## thermal ALD of Mo on Mo(110) from Mo(PhMe)2, then NH3, then H2, doses: 10 Pa for 2 s then 100 Pa for 10 s then 100 Pa for 10 s, with 5 s purges
a mean-field microkinetic model on r²SCAN+rVV10//rev-vdW-DF2 (worse than guessing on published processes) results
remark: this model missed its lab check; the model has no sink for the precursor's carbon, so any that stays limits growth; no growth of Mo, with solid MoN favoured; that may be false, as this functional puts deposition too far uphill; the lack of growth may be false, as a ligand can't leave in the model
net Mo gain per ALD cycle at a substrate temperature of 100 °C: 0.00 atoms/nm²